{"formula": "MgO₃Pt", "sg": "No. 161", "xc": "PBEsol", "elastic tensor component C33 [GPa]": 251.2, "elastic tensor component C44 [GPa]": 128.0, "isotropic Poisson ratio (VRH)": 0.304, "longitudinal acoustic velocity (polycrystalline average) [km/s]": 6.086, "vt (polycrystal) [km/s]": 3.229, "ΘD (elastic) [K]": 491.0}
{"formula": "CdO₆SiTe", "sg": "No. 149", "xc": "PBEsol", "elastic tensor component C33 [GPa]": 159.4, "elastic tensor component C44 [GPa]": 40.31, "isotropic Poisson ratio (VRH)": 0.306, "longitudinal acoustic velocity (polycrystalline average) [km/s]": 6.177, "vt (polycrystal) [km/s]": 3.265, "ΘD (elastic) [K]": 482.6}
{"formula": "SrSbPO6", "sg": "P312", "xc": "optPBE-vdW", "elastic tensor component C33 [GPa]": 133.2, "elastic tensor component C44 [GPa]": 45.90, "isotropic Poisson ratio (VRH)": 0.284, "longitudinal acoustic velocity (polycrystalline average) [km/s]": 6.337, "vt (polycrystal) [km/s]": 3.481, "ΘD (elastic) [K]": 489.8}
{"formula": "Al₃Ir₂NiTi₃", "sg": "No. 189", "xc": "PBEsol", "elastic tensor component C33 [GPa]": 264.1, "elastic tensor component C44 [GPa]": 104.8, "isotropic Poisson ratio (VRH)": 0.287, "longitudinal acoustic velocity (polycrystalline average) [km/s]": 5.980, "vt (polycrystal) [km/s]": 3.266, "ΘD (elastic) [K]": 444.7}
{"formula": "AlC₂InNb₄", "sg": "No. 187", "xc": "PBEsol", "elastic tensor component C33 [GPa]": 297.6, "elastic tensor component C44 [GPa]": 129.2, "isotropic Poisson ratio (VRH)": 0.237, "longitudinal acoustic velocity (polycrystalline average) [km/s]": 6.660, "vt (polycrystal) [km/s]": 3.908, "ΘD (elastic) [K]": 524.1}
{"formula": "GaN₂SiTa₄", "sg": "No. 187", "xc": "PBEsol", "elastic tensor component C33 [GPa]": 367.5, "elastic tensor component C44 [GPa]": 151.8, "isotropic Poisson ratio (VRH)": 0.329, "longitudinal acoustic velocity (polycrystalline average) [km/s]": 5.251, "vt (polycrystal) [km/s]": 2.653, "ΘD (elastic) [K]": 374.1}
{"formula": "Cl₆KPdRb₂", "sg": "No. 87", "xc": "PBEsol", "elastic tensor component C33 [GPa]": 40.75, "elastic tensor component C44 [GPa]": 2.79, "largest normal-mode wavenumber at the simulation cell's Brillouin-zone center [cm⁻¹]": 323.4, "isotropic Poisson ratio (VRH)": 0.367, "longitudinal acoustic velocity (polycrystalline average) [km/s]": 3.046, "vt (polycrystal) [km/s]": 1.396}
{"formula": "CN₂TiW₂", "sg": "No. 156", "xc": "PBEsol", "elastic tensor component C33 [GPa]": 790.8, "elastic tensor component C44 [GPa]": 210.3, "isotropic Poisson ratio (VRH)": 0.230, "longitudinal acoustic velocity (polycrystalline average) [km/s]": 7.212, "vt (polycrystal) [km/s]": 4.269, "ΘD (elastic) [K]": 653.3}
{"formula": "CTiY", "sg": "No. 129", "xc": "PBEsol", "elastic tensor component C33 [GPa]": 180.2, "elastic tensor component C44 [GPa]": 70.35, "isotropic Poisson ratio (VRH)": 0.249, "longitudinal acoustic velocity (polycrystalline average) [km/s]": 6.496, "vt (polycrystal) [km/s]": 3.756, "ΘD (elastic) [K]": 481.4}
{"formula": "RbMgScCl6", "sg": "P312", "xc": "PBEsol", "elastic tensor component C33 [GPa]": 18.08, "elastic tensor component C44 [GPa]": 6.97, "isotropic Poisson ratio (VRH)": 0.308, "longitudinal acoustic velocity (polycrystalline average) [km/s]": 3.475, "vt (polycrystal) [km/s]": 1.829, "ΘD (elastic) [K]": 197.7}
{"formula": "Al₄InP₄Sb", "sg": "No. 82", "xc": "HISS", "elastic tensor component C33 [GPa]": 127.3, "elastic tensor component C44 [GPa]": 60.94, "largest normal-mode wavenumber at the simulation cell's Brillouin-zone center [cm⁻¹]": 443.6, "energy of mixing ΔE_mix (reference states: In₅P₄Sb and Al₅P₄Sb, both in space group I4̄) [meV per atom]": 3.673, "isotropic Poisson ratio (VRH)": 0.262, "empirically predicted hardness HV [GPa]": 7.129}
{"formula": "LaY2In3", "sg": "P4/mmm", "xc": "vdW-DF3-opt1", "elastic tensor component C33 [GPa]": 77.65, "elastic tensor component C44 [GPa]": 46.41, "isotropic Poisson ratio (VRH)": 0.322}
{"formula": "AlF₆Li₂Na", "sg": "No. 148", "xc": "PBEsol", "elastic tensor component C33 [GPa]": 125.4, "elastic tensor component C44 [GPa]": 30.73, "isotropic Poisson ratio (VRH)": 0.258, "longitudinal acoustic velocity (polycrystalline average) [km/s]": 6.169, "vt (polycrystal) [km/s]": 3.524, "ΘD (elastic) [K]": 531.6}
{"formula": "Cd₂F₆Sr", "sg": "No. 162", "xc": "WC", "elastic tensor component C33 [GPa]": 62.44, "elastic tensor component C44 [GPa]": 34.95, "largest normal-mode wavenumber at the simulation cell's Brillouin-zone center [cm⁻¹]": 415.3, "isotropic Poisson ratio (VRH)": 0.357, "longitudinal acoustic velocity (polycrystalline average) [km/s]": 4.511, "vt (polycrystal) [km/s]": 2.129}
{"formula": "BaInO6I", "sg": "P312", "xc": "GAM", "elastic tensor component C33 [GPa]": 88.77, "elastic tensor component C44 [GPa]": 29.78, "isotropic Poisson ratio (VRH)": 0.307, "longitudinal acoustic velocity (polycrystalline average) [km/s]": 4.826, "vt (polycrystal) [km/s]": 2.549, "ΘD (elastic) [K]": 332.1}
{"formula": "Hf3VCN2", "sg": "I4mm", "xc": "PBEsol", "elastic tensor component C33 [GPa]": 459.6, "elastic tensor component C44 [GPa]": 121.5, "isotropic Poisson ratio (VRH)": 0.268, "longitudinal acoustic velocity (polycrystalline average) [km/s]": 5.774, "vt (polycrystal) [km/s]": 3.249, "ΘD (elastic) [K]": 463.8}
{"formula": "Ir₅V", "sg": "No. 123", "xc": "HSE06", "elastic tensor component C33 [GPa]": 574.5, "elastic tensor component C44 [GPa]": 227.8, "isotropic Poisson ratio (VRH)": 0.269, "longitudinal acoustic velocity (polycrystalline average) [km/s]": 5.590, "vt (polycrystal) [km/s]": 3.142, "ΘD (elastic) [K]": 433.9}
{"formula": "CsSnO6I", "sg": "P312", "xc": "PBE0+SOC", "elastic tensor component C33 [GPa]": 48.71, "elastic tensor component C44 [GPa]": 10.93, "isotropic Poisson ratio (VRH)": 0.309, "longitudinal acoustic velocity (polycrystalline average) [km/s]": 4.147, "vt (polycrystal) [km/s]": 2.179, "ΘD (elastic) [K]": 274.6}
{"formula": "HfO₃Zn", "sg": "No. 148", "xc": "PBEsol", "elastic tensor component C33 [GPa]": 222.4, "elastic tensor component C44 [GPa]": 26.65, "isotropic Poisson ratio (VRH)": 0.391, "longitudinal acoustic velocity (polycrystalline average) [km/s]": 5.118, "vt (polycrystal) [km/s]": 2.168, "ΘD (elastic) [K]": 323.8}
{"formula": "Hg₃Mg₄Se₇", "sg": "No. 146", "xc": "PBEsol", "elastic tensor component C33 [GPa]": 76.86, "elastic tensor component C44 [GPa]": 12.53, "largest normal-mode wavenumber at the simulation cell's Brillouin-zone center [cm⁻¹]": 285.4, "isotropic Poisson ratio (VRH)": 0.365, "longitudinal acoustic velocity (polycrystalline average) [km/s]": 3.527, "vt (polycrystal) [km/s]": 1.626}
{"formula": "AlLaLi₂O₄", "sg": "No. 121", "xc": "PBEsol", "elastic tensor component C33 [GPa]": 142.7, "elastic tensor component C44 [GPa]": 51.26, "isotropic Poisson ratio (VRH)": 0.305, "longitudinal acoustic velocity (polycrystalline average) [km/s]": 6.524, "vt (polycrystal) [km/s]": 3.458, "ΘD (elastic) [K]": 516.2}
{"formula": "CdIn₂S₄ (cadmium indium sulfide)", "sg": "No. 82", "xc": "PBEsol", "elastic tensor component C33 [GPa]": 44.13, "elastic tensor component C44 [GPa]": 24.19, "isotropic Poisson ratio (VRH)": 0.273, "longitudinal acoustic velocity (polycrystalline average) [km/s]": 3.413, "vt (polycrystal) [km/s]": 1.907, "ΘD (elastic) [K]": 215.5, "lab value": "CdIn2S4 (phase not stated): Debye temperature = 308 K (70 K, calorimetric, effective value at the stated temperature)"}
{"formula": "CGaHf₂", "sg": "No. 194", "xc": "HSE06", "elastic tensor component C33 [GPa]": 276.0, "elastic tensor component C44 [GPa]": 108.1, "isotropic Poisson ratio (VRH)": 0.191, "longitudinal acoustic velocity (polycrystalline average) [km/s]": 5.215, "vt (polycrystal) [km/s]": 3.222, "ΘD (elastic) [K]": 417.1}
{"formula": "ScTi₅", "sg": "No. 189", "xc": "PBEsol", "elastic tensor component C33 [GPa]": 182.2, "elastic tensor component C44 [GPa]": 45.47, "isotropic Poisson ratio (VRH)": 0.297, "longitudinal acoustic velocity (polycrystalline average) [km/s]": 6.157, "vt (polycrystal) [km/s]": 3.307, "ΘD (elastic) [K]": 422.4}
{"formula": "AlBr₆GeRb", "sg": "No. 149", "xc": "PBEsol", "elastic tensor component C33 [GPa]": 13.85, "elastic tensor component C44 [GPa]": 5.61, "isotropic Poisson ratio (VRH)": 0.340, "longitudinal acoustic velocity (polycrystalline average) [km/s]": 2.431, "vt (polycrystal) [km/s]": 1.196, "ΘD (elastic) [K]": 122.9}
{"formula": "ZrIr2Ga", "sg": "P4/mmm", "xc": "HSE06", "elastic tensor component C33 [GPa]": 388.2, "elastic tensor component C44 [GPa]": 72.61, "isotropic Poisson ratio (VRH)": 0.324, "longitudinal acoustic velocity (polycrystalline average) [km/s]": 4.950, "vt (polycrystal) [km/s]": 2.526, "ΘD (elastic) [K]": 336.8}
{"formula": "HfN₃TiZr", "sg": "No. 156", "xc": "PBEsol", "elastic tensor component C33 [GPa]": 456.2, "elastic tensor component C44 [GPa]": 206.6, "direction-averaged Drude plasma frequency [eV]": 7.005, "free-carrier plasma energy in the ab plane [eV]": 6.974, "Drude plasma frequency for light polarized along c [eV]": 7.068, "directionally averaged resistivity–mean free path product [10⁻¹⁶ Ω m²]": 8.179}
{"formula": "AsIn₃NP", "sg": "No. 156", "xc": "PBEsol", "elastic tensor component C33 [GPa]": 140.1, "elastic tensor component C44 [GPa]": 24.88, "isotropic Poisson ratio (VRH)": 0.330, "empirically predicted hardness HV [GPa]": 4.151, "longitudinal acoustic velocity (polycrystalline average) [km/s]": 4.378, "vt (polycrystal) [km/s]": 2.205}
{"formula": "Ba₂HfS₂Se₂", "sg": "No. 139", "xc": "SG4", "elastic tensor component C33 [GPa]": 105.4, "elastic tensor component C44 [GPa]": 18.98, "isotropic Poisson ratio (VRH)": 0.279, "longitudinal acoustic velocity (polycrystalline average) [km/s]": 4.144, "vt (polycrystal) [km/s]": 2.293, "ΘD (elastic) [K]": 251.3}
{"formula": "AgCdPtZn", "sg": "No. 99", "xc": "PBEsol", "elastic tensor component C33 [GPa]": 123.0, "elastic tensor component C44 [GPa]": 38.32, "direction-averaged Drude plasma frequency [eV]": 6.898, "free-carrier plasma energy in the ab plane [eV]": 6.675, "Drude plasma frequency for light polarized along c [eV]": 7.323, "directionally averaged resistivity–mean free path product [10⁻¹⁶ Ω m²]": 10.67}
{"formula": "C₇Hf₅Ti₂", "sg": "No. 160", "xc": "PBEsol", "elastic tensor component C33 [GPa]": 175.4, "elastic tensor component C44 [GPa]": 55.24, "isotropic Poisson ratio (VRH)": 0.389, "longitudinal acoustic velocity (polycrystalline average) [km/s]": 4.968, "vt (polycrystal) [km/s]": 2.118, "ΘD (elastic) [K]": 291.3}
{"formula": "MoW2Ru9", "sg": "P-3m1", "xc": "PBEsol", "elastic tensor component C33 [GPa]": 667.0, "elastic tensor component C44 [GPa]": 163.0, "isotropic Poisson ratio (VRH)": 0.266, "longitudinal acoustic velocity (polycrystalline average) [km/s]": 6.539, "vt (polycrystal) [km/s]": 3.695, "ΘD (elastic) [K]": 509.2}